{"compound": "α-cristobalite SiO2(101) slab with single (Q3) silanols at a coverage of 4.9 nm⁻²", "system": "C atom (in C9H17HfN2O3; bonded to H, 2 C and Hf) of the adsorbed product of the step O-Hf(C5H5)(NMe2)2* + O3 → O-Hf(NMe2)2(C5H5O3)* (earlier: HfCp(NMe2)3 binds at O-H and loses NMe2 as HNMe2), 0.61 nm⁻² coverage", "method": "r²SCAN ΔSCF on r²SCAN+rVV10 geometries", "remark": "not checked against measurements; the product may have lower forms", "initial-state part of the C 1s shift (relative to C bonded to H, 2 C and Hf in gaseous HfCp(NMe2)3) [eV]": -0.34}
{"compound": "fluorinated m-HfO2(-111) slab with 18.3 F atoms per nm² of surface", "system": "C atom (bonded to 2 C and 2 Co) of intact adsorbed dicobalt hexacarbonyl tert-butylacetylene, 0.76 nm⁻² coverage", "method": "r²SCAN ΔSCF on r²SCAN+rVV10 geometries", "remark": "not checked against measurements; the surface is metastable, as it has a lower form; a bond of the surface opens", "initial-state part of the C 1s shift (relative to C bonded to 2 C and 2 Co in gaseous CCTBA) [eV]": 0.88}